the Σ43 (335)[1-10] symmetric tilt grain boundary in rock-salt MgO
functional: r2SCAN
remark: not checked against measurements
ideal work of separation referenced to relaxed pristine surfaces: 5.51 J m⁻²
bulk work of separation W_sep for the same planes as the GB: 8.01 J m⁻²

Σ21 (541)[-111] symmetric tilt grain boundary in diamond-cubic Si
functional: r2SCAN
remark: not checked against measurements; may depend on the cell's size
ideal work of separation referenced to relaxed pristine surfaces: 2.86 J m⁻²

Σ3 (55-1)/(117)[1-10] ATGB in fcc Al
functional: r2SCAN
remark: not checked against measurements
ideal work of separation referenced to relaxed pristine surfaces: 1.83 J m⁻²
bulk work of separation W_sep for the same planes as the GB: 2.24 J m⁻²

(10-13) twin in WC-type MoP
functional: r2SCAN
remark: not checked against measurements
ideal work of separation referenced to relaxed pristine surfaces: 3.93 J m⁻²
bulk work of separation W_sep for the same planes as the GB: 5.38 J m⁻²